With AM05+SOC, we obtain for the francium scandium telluride FrScTe₂ (P6₃/mmc) a calculated energy gap of 0.56 eV.
With LAK, we obtain for AuRhCu₂ intermetallic (P4/mmm) a volume per atom of 14.5 Å3/atom.